Simulation summary

Within r2SCAN meta-GGA, Ag<sub>4</sub>CdS<sub>7</sub>Si<sub>2</sub> (#9) is found to have an ε<sub>∞</sub> (r2SCAN) of 5.96.

chalcopyrite ZnSnP2 (I-42d) was studied in evGW0 from r²SCAN, where its lowest direct quasiparticle bandgap at the evGW₀ level equals 1.75 eV. Measurements on it find a band gap of 1.66 eV (298 K, direct).

AlFe<sub>6</sub>Rh (#123) was studied in r2SCAN meta-GGA, where its largest site-resolved magnetic moment equals 2.92 μB, its J<sub>s</sub> equals 2.02 T, its abs(P(E<sub>F</sub>)) equals 27 % and its energy gain of the FM state over the most stable alternative spin configuration equals 138 meV per magnetic atom.

Within HSEsol, Be<sub>15</sub>Cu<sub>8</sub>Ga<sub>8</sub>SnTe<sub>32</sub> (#81) is found to have a volume per atom of 25 Å^3/atom.

Within r2SCAN meta-GGA, potassium ditungstate (K<sub>2</sub>W<sub>2</sub>O<sub>7</sub>) (#14) is found to have a separation between the self-trapped electron level and the bottom of the conduction band of 1.38 eV and a self-trapping energy E<sub>ST</sub> for electrons of 0.43 eV.

Within r2SCAN meta-GGA, the (301) C<sub>16</sub>Nb<sub>8</sub>PtTa<sub>7</sub> surface (#2) is found to have a vacuum work function of 3.9 eV.

Within r²SCAN+U, Li<sub>6</sub>Mn<sub>9</sub>O<sub>20</sub> (#2) is found to have a largest site-resolved magnetic moment of 3.33 μB, a J<sub>s</sub> of 0.51 T and an energy gain of the FM state over the most stable alternative spin configuration of -1 meV per magnetic atom.

Within r2SCAN meta-GGA, CCo<sub>6</sub>NZn<sub>2</sub> (#123) (remark: the magnetic order is undecided) is found to have a largest site-resolved magnetic moment of 1.17 μB, a J<sub>s</sub> of 0.73 T, an abs(P(E<sub>F</sub>)) of 52 % and an energy gain of the FM state over the most stable alternative spin configuration of 0.0 meV per magnetic atom.

As<sub>23</sub>Ir<sub>8</sub>Mn (#6) was studied in r2SCAN meta-GGA, where its bulk modulus B equals 138 GPa.

Within r2SCAN meta-GGA, the (211) Ni<sub>4</sub>ScSn surface (#216) (spin-unpolarized) is found to have an E<sub>surf</sub> of 1.8 J/m2.

Within r2SCAN meta-GGA, the (100) Nb<sub>2</sub>O<sub>6</sub>SrTi<sub>2</sub> surface (#123) is found to have an E<sub>surf</sub> of 1.3 J/m2.

ordered Hg<sub>0.125</sub>Zn<sub>0.875</sub>InPS (#1) was studied in HSE06 hybrid DFT, where its ΔH<sub>f</sub> equals -0.6 eV per atom.

Within HSE06 (on a learned potential's structures, which DFT didn't relax again where its forces were small, with any size correction from that potential's own relaxations, and in HSE06's lattice), cubic barium stannate is found to have a V_O diffusion barrier E<sub>mig</sub> for transport in all three directions at the HSE06 level of 0.83 eV.

Dy3Co6Sn5 (Immm) was studied in r²SCAN+rVV10, where its ΔH<sub>f</sub> equals -0.4 eV per atom.

orthorhombic manganese germanium nitride was studied in r²SCANh, where its volume per atom equals 12 Å^3/atom.

the (10-1) S<sub>5</sub>Sc<sub>6</sub> surface (#12) was studied in r2SCAN meta-GGA, where its adsorption energy of the undissociated H<sub>2</sub> molecule with the r²SCAN meta-GGA equals -0.18 eV.

Within r2SCAN meta-GGA, spinel MgO<sub>4</sub>Rh<sub>2</sub> (#227) is found to have a density of 6.26 g/cm3, an energy above the lowest-energy combination of other phases of -7 meV/atom and a cohesion energy of 4.91 eV per atom.

Cr3C (Pnma) was studied in r2SCAN meta-GGA, where its shear modulus equals 149 GPa and its Young's modulus E equals 355 GPa.

Within r2SCAN meta-GGA, B<sub>2</sub>Rh<sub>2</sub>Sr (#70) is found to have a bulk modulus B of 152 GPa.

SrYScTe4 (P2/m) was studied in HSE06 hybrid DFT, where its ΔH<sub>f</sub> equals -1.7 eV per atom.

ordered Hg<sub>0.5</sub>Cd<sub>0.5</sub>Te<sub>0.5</sub>S<sub>0.5</sub> (#33) was studied in r²SCAN+rVV10, where its volume per atom equals 30 Å^3/atom.

Within r2SCAN meta-GGA, monoclinic aluminum niobate is found to have a ΔH<sub>f</sub> of -3.1 eV per atom.

Within r2SCAN meta-GGA, Fe<sub>5</sub>Ni (#65) is found to have a density of 8.07 g/cm3, an energy above the lowest-energy combination of other phases of 8 meV/atom, a cohesion energy of 4.70 eV per atom and a density of states at the Fermi energy of 0.53 per eV per atom.

the (151) Cu<sub>4</sub>Si<sub>2</sub>Y surface (#65) was studied in r2SCAN meta-GGA, where its vacuum work function equals 4.2 eV.

CuHg2GaSe4 (I-42m) was studied in HSE06+D3, where its ΔH<sub>f</sub> equals -0.4 eV per atom.

Within r2SCAN meta-GGA, an interstitial H atom (H<sub>i</sub>) in B27 titanium monosilicide is found to have a binding energy for single-H insertion of -0.23 eV, an effective volume of one added hydrogen atom of 0.9 Å³ and a change in total magnetization of the cell upon insertion of one H atom of 0.00 μB.

Mn<sub>3</sub>Pt (#194) was studied in r2SCAN meta-GGA, where its largest site-resolved magnetic moment equals 3.95 μB, its J<sub>s</sub> equals 0.73 T, its abs(P(E<sub>F</sub>)) equals 22 % and its energy gain of the FM state over the most stable alternative spin configuration equals -209 meV per magnetic atom. Experiment gives Mn3Pt (phase not stated) an ordered moment of 3 μB (for Mn, triangular structure, neutron diffraction).

half-Heusler PtSnTh was studied in HSE06 with spin-orbit coupling where it matters, at 300 K, where its density of states effective mass of holes calculated with the HSE06 hybrid functional equals 1.20 m_e.

O<sub>6</sub>Se<sub>2</sub>SrZn (#14) was studied in DD-r²SCANH with spin-orbit coupling, where its smallest vertical gap relative to the band gap E<sub>g</sub>, both from DD-r2SCANH equals 0.05 eV.

Within the study of a defect (r²SCAN, against HSE06's band edges), an interstitial C atom (C<sub>i</sub>) in Ca<sub>2</sub>Hf<sub>3</sub>O<sub>8</sub> (#12) is found to have a defect formation energy (DFE) with E<sub>F</sub> at the center of the band gap, under defect-favoring growth conditions of 4.01 eV and a midgap interstitial formation energy E<sub>form</sub> relative to the elemental phase of 4.01 eV.

AgCCsO<sub>3</sub> (#73) was studied in r2SCAN meta-GGA, where its density equals 4.73 g/cm3, its energy above the lowest-energy combination of other phases equals -28 meV/atom and its cohesion energy equals 4.68 eV per atom.

Within the study of adsorption in HSE06 (starting from r²SCAN's structures), the (11-22) Hf<sub>5</sub>Si<sub>3</sub> surface (#193) is found to have a CO adsorption energy (HSE06) of -4.46 eV.